Computed values

Compound	Symmetry	Theory	Result
LaRu2CP	Cmcm	r2SCAN	abs(C$_{Q}$) for Ru 49.3 MHz; Ru NQR frequency ν$_{NQR}$ (highest line) 13.5 MHz; carbon electric field gradient (V$_{zz}$) -2.83 ×10²¹ V/m²; asymmetry parameter of the electric field gradient at C 0.34; phosphorus electric field gradient (V$_{zz}$) -0.83 ×10²¹ V/m²; asymmetry parameter of the electric field gradient at P 0.35
ZnVTi$_{2}$C	P4/mmm	r2SCAN	abs(C$_{Q}$) for V 16.4 MHz; V NQR frequency ν$_{NQR}$ (highest line) 3.51 MHz; zinc electric field gradient (V$_{zz}$) 0.55 ×10²¹ V/m²; asymmetry parameter of the electric field gradient at Zn 0.48; abs(C$_{Q}$) for Zn 1.62 MHz; Zn NQR frequency ν$_{NQR}$ (highest line) 0.467 MHz
cobalt(II) perchlorate	R-3	r²SCAN+rVV10	abs(C$_{Q}$) for Cl 6.24 MHz; Cl NQR frequency ν$_{NQR}$ (highest line) 3.12 MHz
ZnAuSr	P-6m2	r2SCAN	abs(C$_{Q}$) for Zn 23.2 MHz; Zn NQR frequency ν$_{NQR}$ (highest line) 6.96 MHz
Cu$_{2}$BaGeS$_{4}$	P3$_{1}$21	r2SCAN	abs(C$_{Q}$) for Cu 10.3 MHz; Cu NQR frequency ν$_{NQR}$ (highest line) 5.30 MHz; germanium electric field gradient (V$_{zz}$) 1.90 ×10²¹ V/m²; asymmetry parameter of the electric field gradient at Ge 0.56; abs(C$_{Q}$) for Ge 9.00 MHz; Ge NQR frequency ν$_{NQR}$ (highest line) 1.46 MHz
C$_{10}$H$_{10}$ClNO	P2$_{1}$	r²SCAN+rVV10	abs(C$_{Q}$) for N 1.35 MHz; N NQR frequency ν$_{NQR}$ (highest line) 1.18 MHz; chlorine electric field gradient (V$_{zz}$) 3.52 ×10²¹ V/m²; asymmetry parameter of the electric field gradient at Cl 0.37; abs(C$_{Q}$) for Cl 6.95 MHz; Cl NQR frequency ν$_{NQR}$ (highest line) 3.55 MHz
YAc2MoO6	P21/c	r²SCAN+U	abs(C$_{Q}$) for Mo 0.313 MHz; Mo NQR frequency ν$_{NQR}$ (highest line) 0.086 MHz
BiNiO3	R-3	r²SCAN+U	abs(C$_{Q}$) for Ni 0.242 MHz; Ni NQR frequency ν$_{NQR}$ (highest line) 0.121 MHz; oxygen electric field gradient (V$_{zz}$) -5.68 ×10²¹ V/m²; asymmetry parameter of the electric field gradient at O 0.71; abs(C$_{Q}$) for O 3.51 MHz; O NQR frequency ν$_{NQR}$ (highest line) 0.975 MHz